Computed values

r2SCAN+rVV10 with HSE06 band edges run on orthorhombic CsSmSiS₄ in P2₁2₁2₁, #19, Mg atom occupying a Sm lattice site, growth conditions giving the lowest defect formation energy finished: formation energy for E_F in the middle of the band gap = 0.35 eV
r2SCAN+rVV10 with HSE06 band edges run on tetragonal BaMgBiF in P4/nmm, #129, La atom occupying a Ba lattice site, growth conditions giving the lowest defect formation energy (remark: further charges may be stable) finished: formation energy for E_F in the middle of the band gap = 0.14 eV
r2SCAN with HSE06 band edges run on stannite Cu₂HgGeS₄ in I-42m, #121, Sb atom occupying a Ge lattice site, growth conditions giving the lowest defect formation energy finished: formation energy for E_F in the middle of the band gap = 1.03 eV
r2SCAN with HSE06 band edges run on CaB4O7 in Pmn21, interstitial H, in the growth that favours it most finished: formation energy for E_F in the middle of the band gap = 2.09 eV
r2SCAN with HSE06 band edges run on tetragonal BaMo₄O₈(PO₄)₂ in I-42m, #121, native Mo interstitial, growth conditions giving the lowest defect formation energy (remark: further charges may be stable) finished: formation energy for E_F in the middle of the band gap = 5.15 eV
r2SCAN+rVV10 with HSE06 band edges run on tetragonal CsNaTe in P4/nmm, #129, Na-on-Cs antisite, growth conditions giving the lowest defect formation energy finished: formation energy for E_F in the middle of the band gap = 0.53 eV
r2SCAN with HSE06 band edges run on orthorhombic RhSbS₃ in Pnma, #62, Rh-on-Sb antisite, growth conditions giving the lowest defect formation energy finished: formation energy for E_F in the middle of the band gap = 1.26 eV
r2SCAN with HSE06 band edges run on tetragonal ordered Cd₀.₅Zn₀.₅SiP₂ in I-4, #82, Nd atom occupying a Cd lattice site, growth conditions giving the lowest defect formation energy finished: formation energy for E_F in the middle of the band gap = 2.05 eV
r2SCAN with HSE06 band edges run on rock-salt MgS in Fm-3m, #225, Li interstitial defect, growth conditions giving the lowest defect formation energy finished: formation energy for E_F in the middle of the band gap = 0.70 eV
r2SCAN+rVV10 with HSE06 band edges run on rhombohedral ordered Sr₀.₅Ca₀.₅Te₀.₅Se₀.₅ in R3m, #160, F atom occupying a Se lattice site, growth conditions giving the lowest defect formation energy finished: formation energy for E_F in the middle of the band gap = 0.35 eV
r2SCAN with HSE06 band edges run on wurtzite SiC, Si-site vacancy, growth conditions giving the lowest defect formation energy finished: formation energy for E_F in the middle of the band gap = 6.38 eV
r2SCAN with HSE06 band edges run on theta-Al2O3 in C2/m, S on O's site, site 4i at 0.16 0 0.61, in the growth that favours it most (remark: further charges may be stable) finished: formation energy for E_F in the middle of the band gap = 1.57 eV
r2SCAN+rVV10 with HSE06 band edges run on orthorhombic ordered Cd₀.₂Zn₀.₈Te₀.₈Se₀.₂ in Imm2, #44, Te-site vacancy, 4d site at (0, 0.1, 0.28), at the chemical potential limit giving the lowest defect formation energy finished: formation energy for E_F in the middle of the band gap = 2.06 eV
r2SCAN with HSE06 band edges run on monoclinic TaVO₅ in P2₁/c, #14, native O interstitial, growth conditions giving the lowest defect formation energy finished: formation energy for E_F in the middle of the band gap = 2.51 eV
r2SCAN+rVV10 with HSE06 band edges run on CuAu-I-type GaSb₀.₅As₀.₅, O atom occupying a Sb lattice site, growth conditions giving the lowest defect formation energy (remark: further charges may be stable) finished: formation energy for E_F in the middle of the band gap = 1.99 eV
r2SCAN+rVV10 with HSE06 band edges run on orthorhombic CsTmZnSe₃ in Cmcm, #63, Tm-on-Cs antisite, growth conditions giving the lowest defect formation energy (remark: further charges may be stable) finished: formation energy for E_F in the middle of the band gap = 2.66 eV